| formula | symmetry | system | experiment | theory | remark | result |
|---|---|---|---|---|---|---|
| NiCuZnAl | P4mm | Pb substituting for Al, 1 in 8 | - | r2SCAN+SOC | doubtful: it includes the strain energy of another functional's geometry | ΔE_sub 2.90 eV |
| YScO3 | Pnma | - | YScO3 (amorphous): band gap 6.0 eV (film) | SCAN+rVV10 | - | computed width of the largest electronic gap close to E_F 5.113 eV; computed E_LUMO − E_HOMO 5.113 eV |
| (11-20) hexagonal scandium antimonide ScSb surface | P6₃/mmc | film thickness 8.2 Å | - | PBEsol | doubtful | density of states within about 0.2 eV of the Fermi energy 0.195 states/eV per atom |
| zirconium iodide ZrI₂ | - | atomically thin sheet | - | HSE06 | - | cell length a 3.736 Å; cell length b 6.876 Å; thickness excluding van der Waals radii 4.376 Å |
| rhombohedral Rb-K-Au-Bi compound Rb₃K₂AuBi₂ | R-3m | neutral rubidium antisite on the gold site, calculated in a cell of 32 atoms | - | AM05 | - | computed E_LUMO − E_HOMO 0.183 eV |
| (1 0 0) tetragonal CuYBC surface | P4/nmm | film thickness 8.9 Å | - | HISS | doubtful: it includes the strain energy of another functional's geometry | specific surface energy 2.08 J m-2 |
| hexagonal Co-Ni-Cu compound Co₃Ni₃Cu | P6₃/m | - | - | MACE-MPA-0 (machine-learned potential) | - | V/N 11.1 Å³ per atom |
| (0 1 0) orthorhombic Ag-Cu-Al compound Ag₂CuAl₄ surface | Imm2 | film thickness 9.6 Å | - | PET-OMat-S (machine-learned potential) | - | specific surface energy 0.94 J m-2 |